DFT results

hafnium diantimonide in P4/nmm by OFR2 -> density of states within about 0.2 eV of the Fermi energy 0.373 states/eV per atom
intermetallic Sc3RuCu2 in P4/mmm by HSE06 -> density of states within about 0.2 eV of the Fermi energy 0.505 states/eV per atom
SnGe6Pb in R3m by LAK -> density of states within about 0.2 eV of the Fermi energy 0.165 states/eV per atom
LaRh3Ga2 in P6/mmm by r²SCAN (remark: doubtful) -> density of states within about 0.2 eV of the Fermi energy 0.557 states/eV per atom
intermetallic PtRh3 in Cmmm by OFR2 -> density of states within about 0.2 eV of the Fermi energy 1.475 states/eV per atom, average vF 4.118 10⁵ m/s
HfTiSe2Te2 in P-3m1 by rev-vdW-DF2 -> density of states within about 0.2 eV of the Fermi energy 0.486 states/eV per atom
tantalum germanide TaGe in I41md by TM -> density of states within about 0.2 eV of the Fermi energy 0.863 states/eV per atom, average vF 2.292 10⁵ m/s
SrMgPt2Sn in I-4m2 by HSE06 -> density of states within about 0.2 eV of the Fermi energy 0.380 states/eV per atom
intermetallic VPt in P4/mmm, +1.5% isotropic strain within the (100) plane by OFR2 -> density of states within about 0.2 eV of the Fermi energy 0.694 states/eV per atom, average vF 4.538 10⁵ m/s, energy relative to the unstrained structure 11.22 meV per atom, mean biaxial stress (tension positive) 8.801 GPa
TiNiC in P-62m by r2SCAN+rVV10 (remark: doubtful: the average over energy may be far from the value at the Fermi level itself, and can even change the other way) -> density of states within about 0.2 eV of the Fermi energy 0.356 states/eV per atom
Ca2Au in Cmce, +0.5% uniaxial strain along [100] by r2SCAN+SOC -> density of states within about 0.2 eV of the Fermi energy 0.768 states/eV per atom
CeMg2Si2-type BaPd2As2 by HSE06 -> density of states within about 0.2 eV of the Fermi energy 0.199 states/eV per atom
intermetallic Hf2AgIn in P4/mmm by LDA -> density of states within about 0.2 eV of the Fermi energy 0.700 states/eV per atom, average vF 4.127 10⁵ m/s
Ga2AlP2As in P-3m1, under 3 GPa pressure by optPBE-vdW -> density of states within about 0.2 eV of the Fermi energy 0.435 states/eV per atom
Cu2IrAg in Pmmm by PBEsol -> density of states within about 0.2 eV of the Fermi energy 0.887 states/eV per atom, average vF 3.601 10⁵ m/s, G_Hill 56.83 GPa, E_VRH 154.2 GPa, unscreened plasma energy averaged over polarisation directions 5.635 eV, direction-averaged ρλ 7.333 10⁻¹⁶ Ω m²
indium monosulfide in Fm-3m by r2SCAN+D3(BJ) -> density of states within about 0.2 eV of the Fermi energy 0.461 states/eV per atom, average vF 8.070 10⁵ m/s, energy relative to the R-3m phase 141.5 meV per atom
Mo2VRh in P4/mmm, on the lattice of Ta2VRh by rVV10 -> density of states within about 0.2 eV of the Fermi energy 1.244 states/eV per atom, average vF 2.659 10⁵ m/s
strontium rhodium germanide SrRhGe3 in I4mm, under 7.5 GPa pressure by HSE06 -> density of states within about 0.2 eV of the Fermi energy 0.264 states/eV per atom
AuCu in R-3m by r2SCAN+D3(BJ)-ATM -> density of states within about 0.2 eV of the Fermi energy 0.290 states/eV per atom, average vF 11.73 10⁵ m/s, energy relative to the I41/amd phase 63.06 meV per atom
intermetallic V4Nb in R-3m, under 12 GPa pressure by rev-vdW-DF2 -> density of states within about 0.2 eV of the Fermi energy 1.615 states/eV per atom
strontium nickel copper antimonide Sr2NiCuSb2 in P-6m2, under biaxial strain of +2.4% in the (0001) plane, other dimensions fixed by HSE06 -> density of states within about 0.2 eV of the Fermi energy 0.268 states/eV per atom, energy relative to the unstrained structure 14.69 meV per atom, mean biaxial stress (tension positive) 3.564 GPa
Sc3Os3Ge2Si in P-62m by HSE06 -> density of states within about 0.2 eV of the Fermi energy 0.129 states/eV per atom
intermetallic Pd4Au in Immm, +1.5% isotropic strain within the (010) plane by HSE06 -> density of states within about 0.2 eV of the Fermi energy 0.895 states/eV per atom
VZrTa2Ge2 in I4mm by HSE06 -> density of states within about 0.2 eV of the Fermi energy 0.312 states/eV per atom
intermetallic Nb5Cr in Cmmm by PBEsol -> density of states within about 0.2 eV of the Fermi energy 1.271 states/eV per atom
Sn5Si2C in Cmm2 by MS-B86bl -> density of states within about 0.2 eV of the Fermi energy 0.365 states/eV per atom
NiCuTe in F-43m, -3% biaxial strain in the (001) plane, other dimensions held by HISS+SOC -> density of states within about 0.2 eV of the Fermi energy 0.334 states/eV per atom, average vF 8.792 10⁵ m/s, energy relative to the unstrained structure 23.88 meV per atom, mean biaxial stress (tension positive) -8.546 GPa
intermetallic CaAg2Ga4 in I4/mmm by PBEsol -> density of states within about 0.2 eV of the Fermi energy 0.464 states/eV per atom
indium telluride In3Te4 in R-3m, uniaxial strain ε = -1.5% along [1-100] by r2SCAN+D3(BJ) -> density of states within about 0.2 eV of the Fermi energy 0.201 states/eV per atom, energy relative to the unstrained structure 1.241 meV per atom, σ (uniaxial, tension positive) -0.926 GPa
HfSeTe in P3m1, +3.6% [11-20] uniaxial strain, lateral dimensions fixed by optB88-vdW -> density of states within about 0.2 eV of the Fermi energy 0.179 states/eV per atom
intermetallic ZrNbVW in F-43m, at the lattice parameters of TiNbVW by PBEsol -> density of states within about 0.2 eV of the Fermi energy 1.357 states/eV per atom, average vF 4.556 10⁵ m/s, unscreened plasma energy averaged over polarisation directions 7.564 eV, direction-averaged ρλ 4.609 10⁻¹⁶ Ω m²
Au2Cu2SnSb in I4mm by r²SCAN -> density of states within about 0.2 eV of the Fermi energy 0.291 states/eV per atom